Simulation summary

RaLaAgCl₆ [P6̄, hexagonal]; r²SCAN; ion-clamped dielectric constant: 3.54
BaPb₂IF₅ [P4/nmm, tetragonal]; r²SCAN; average volume per atom: 20.3 Å³ per atom
Bi₂CdTe₄ [R3̄m, rhombohedral]; derived from perturbation theory for the dielectric response (r²SCAN); maximum refractive index n over all polarization directions: 4.66; average Born effective charge of Bi: 5.11 e
Ba₂Cd₂P [R3̄m, rhombohedral]; r²SCAN; charge-current spin polarization Pj (majority spin positive): 0.0 %